Simulation summary

When TaInS2 (No. 187) (+1.5% strain applied along the [1-100] axis) is calculated with r2SCAN+SOC, the density of states within about 0.2 eV of the Fermi level is 0.305 states/eV per atom and the mean Fermi velocity is 5.319 10⁵ m/s.
When Al2InGa3N6 (No. 157) is calculated with DFT-PBEsol, the hole mass (harmonic mean over directions) is 0.492 m_e.
Experiment gives HfSiO4 (amorphous) a band gap of 6.0 eV. When HfSiO4 (Cmmm) is calculated with GW (G₀W₀@PBEsol), the theoretical band gap is 3.76 eV.
When Pb2TiSnO6 (P4/mmm) is calculated with DFT-PBE, the lattice constant a is 4.058 Å, the lattice constant c is 8.055 Å, the density is 8.475 g/cm³ and the mean distance to the nearest neighbour is 2.155 Å.
When MnFeNi6 (No. 123) is calculated with DFT-PBEsol, the formation energy is -0.09 eV/atom.
When Mg2ZnO3 (P-3m1) (-3.6% uniaxial strain along [0001]) is calculated with DFT-PBE, the lattice constant a is 3.053 Å, the lattice constant c is 7.129 Å, the density is 4.676 g/cm³, the mean distance to the nearest neighbour is 2.115 Å, the shortest distance from Zn to its first shell of neighbours is 2.150 Å and the longest distance from Zn to its first shell of neighbours is 2.150 Å.
When TiMoS2Te2 (No. 187) ((0001) biaxial strain, ε = +1.5%) is calculated with DFT (LDA), the volume is 21.1 Å³/atom.
We ran DFT-PBEsol on Li2TaNbO6 (No. 146) (at 3 GPa) and found that its lattice constant a is 5.162 Å, its lattice constant c is 13.90 Å, its density is 5.959 g/cm³, its mean distance to the nearest neighbour is 1.935 Å, its shortest distance from Ta to its first shell of neighbours is 1.902 Å and its longest distance from Ta to its first shell of neighbours is 2.086 Å.